zinc-blende CdTe (space group F-43m), Pb on Cd's site, charge +2, atom: Cd with 4 Te at 2.81 to 2.93 Å, 4.7 Å from the defect
functional: HSE06 ΔSCF on r2SCAN geometries
remark: such values missed their lab check, which had only other elements
Cd 3d XPS chemical shift relative to the defect-free host: 0.57 eV